Simulation summary

According to Stillinger-Weber (force field), Cd₂ZnTe₃ in I4̄m2, No. 119 ((001) in-plane biaxial strain of -1%) has an energy relative to the unstrained cell of 1.409 meV/atom and a mean in-plane stress, positive in tension of -0.711 GPa.